Simulation summary

* (211) cubic Cu<sub>3</sub>OZr<sub>3</sub> surface [Fd-3m]: r2SCAN surface energy 1.77 J/m2